Computed values

| compound | space group | theory | calculated smallest direct gap [eV] |
|---|---|---|---|
| Ba2Sb2O7 | Imma | HSE06 | 3.315 |